Computed values

Ag2 Ba1 Se3 Sn1 Te1 (#1) by DFT (PBEsol) -> lattice constant a 6.616 Å, lattice constant b 6.618 Å, lattice constant c 6.750 Å
Bi1 F1 O3 S1 (100) (#11), 9.1 Å film by DFT (PBEsol) -> surface energy 0.2 J/m²
Ga1 Sr3 Zn2 (#164) by MACE-MPA-0 (machine-learned potential) -> elastic constant C44 19.83 GPa, highest zone-centre vibration of the computed cell 117.8 cm⁻¹, Poisson's ratio (Hill average) 0.201, longitudinal speed of sound in a polycrystal 3.648 km/s, transverse speed of sound in a polycrystal 2.231 km/s, elastic Debye temperature 235.4 K
F1 H2 O1 Rb1 (#62), Se_F center, 1 in 8 by r2SCAN+D3(BJ)-ATM -> net spin moment of the cell 1 μB, largest spin moment on one atom 0.484 μB